crystal & case & functional & remark & adsorbate binding energy (negative = attractive) [eV] \\
\hline
MoCp(CO)2(NO) adsorbed on Mo(321) precovered with 10.8 H per nm² & simulation cell of 1.67 nm² in the surface plane & optB88-vdW//rev-vdW-DF2 & the same calculation in rev-vdW-DF2 missed its lab check on clean surfaces; an adsorbed state may be short-lived & -4.40 \\